Calculated properties

CdCl2 on Mo0.5W0.5Te2
functional: r2SCAN+rVV10
interlayer binding energy: 12.1 meV/Å^2
interlayer spacing: 3.63 Å
interface dipole potential step: -0.0461 eV

ThOS (001)/Ge (110) heterojunction, lattice match 2
functional: r2SCAN+rVV10 with HSE06 band edges
valence band offset ΔEv (positive if lower in Ge): -1.76 eV
conduction band offset ΔEc (positive if lower in Ge): -0.582 eV

BaTiSi3O9 (0001)/GaSe (0001) (P6_3/mmc) interface
functional: r2SCAN+rVV10
work of separation: 0.263 J m⁻²
closest atomic contact across the interface: 3.02 Å
interfacial dipole energy: -0.0698 eV

I41/amd Sn(100) on Fm-3m Ni(111)
functional: r2SCAN+rVV10
work of separation: 2.71 J m⁻²
closest atomic contact across the interface: 2.47 Å
contact potential difference V_CPD: -0.856 eV

rhombohedral ordered Hf0.5Ti0.5N (space group R-3m, rhombohedral), temperature: 1600
functional: PET-MAD
thermal expansion anisotropy (α_max − α_min along the cell axes) from 300 K to 1600 K in MD with a universal potential: 1.4 ppm/K

IrSi on CdS(10-10)
functional: r2SCAN with HSE06 band edges
remark: this method failed a lab check: a barrier's change between two contacts on one III–V crystal; this method failed a lab check: a barrier's change between two nitrides or other such compounds on Si or Ge
n-type barrier height: 0.463 eV
p-type barrier height: 1.70 eV

I4/mmm Ba4As2O(110) on R-3 BiI3(01-12)
functional: r2SCAN+rVV10 with HSE06 band edges
valence band offset ΔEv (positive if lower in BiI3): 1.64 eV
conduction band offset ΔEc (positive if lower in BiI3): 0.768 eV

SiGe (110) with a RhSi overlayer
functional: r²SCAN
interfacial energy σ: 1.27 J m⁻²

hexagonal NbN (10-11) deposited on Ba3V2O8 (0001), lattice match 3
functional: r2SCAN+rVV10 with HSE06 band edges
remark: this method failed a lab check: a barrier's change between two metals on one substrate
n-type barrier height: 0.309 eV
p-type barrier height: 5.03 eV

Ar (100)/MgO (100) interface
functional: r2SCAN+rVV10
work of separation: 0.140 J m⁻²
closest atomic contact across the interface: 3.20 Å
interfacial dipole energy: -0.315 eV

P6/mmm LaGa2(10-12) on Fm-3m TiN(100)
functional: r2SCAN+rVV10
work of separation: 1.58 J m⁻²
closest atomic contact across the interface: 2.02 Å
contact potential difference V_CPD: 1.36 eV

AgCuS (100)/Ge (111) heterojunction, lattice match 2
functional: r2SCAN+rVV10 with HSE06 band edges
valence band offset ΔEv (positive if lower in Ge): -0.898 eV
conduction band offset ΔEc (positive if lower in Ge): -0.440 eV

tetragonal Mn3Co4Al (space group I4/mmm, tetragonal)
functional: r²SCAN
net magnetic moment μ: 1.50 μ_B/atom

Fm-3m CaF2(110) on F-43m HoAuSn(110)
functional: r2SCAN+rVV10 with HSE06 band edges
remark: 4f levels left out
valence band offset ΔEv (positive if lower in HoAuSn): -6.60 eV
conduction band offset ΔEc (positive if lower in HoAuSn): 2.86 eV

Zr3Al3C5 (0001)/Er (10-10) interface
functional: r2SCAN+rVV10
work of separation: 2.82 J m⁻²
closest atomic contact across the interface: 2.76 Å
contact potential difference V_CPD: -0.765 eV

tetragonal TiCuGeAs(110) surface (space group P4/nmm, tetragonal)
functional: r²SCAN
E_vac − EF: 4.47 eV